Calculated properties

| formula | symmetry | case | functional | remark | result |
|---|---|---|---|---|---|
| alpha-quartz SiO2 | P3_221, #154 | B(i), charge -1 | r²SCAN | such values missed their lab check | initial-state ΔEB(O 1s) w.r.t. perfect crystal (one atom at r = 3.1 Å from defect center, higher-valued of 2 site types at this r) -0.73 eV; initial-state O 1s core-level shift ΔEB with respect to the perfect crystal for the atom at 3.4 Å from the defect centre -0.84 eV; initial-state O 1s core-level binding-energy shift relative to the perfect crystal (single atom 3.6 Å from the defect center, lower value of the 2 inequivalent sites at that distance) -0.93 eV; initial-state ΔEB(O 1s) w.r.t. perfect crystal (one atom at r = 3.6 Å from defect center, higher-valued of 2 site types at this r) -0.80 eV; initial-state O 1s core-level shift ΔEB with respect to the perfect crystal for the atom at 4.1 Å from the defect centre -2.13 eV |
| vacancy-compensated Zn-doped Hf0.5Zr0.5O2 in the antipolar Pbca structure, 6.25% Zn on cation sites, 3.12% V_O on O sites | - | stress-free, one quasi-random Hf15Zr15Zn2O62 cell | GGA-PBEsol | not checked against measurements | energy relative to the polar o-phase (Pca2_1) -8.0 meV per formula unit |
| krypton–rhodium neutral-atom pair in isolation | - | lowest electronic state found, head-on collision, by centre-of-mass energy | scalar-relativistic LDA | not checked against measurements | r_min at 1000 eV 0.651 angstrom; r_min at 3000 eV 0.4653 angstrom |
| Nb4CoP | P4/mcc, #124 | r2SCAN structure | HSE | - | average carrier speed at the Fermi level 3.19 ×10⁵ m/s |